First-principles data

compound, symmetry, functional, theoretical smallest direct gap [eV]
Hf2 O6 Ti1, C222, DFT (PBEsol), 4.410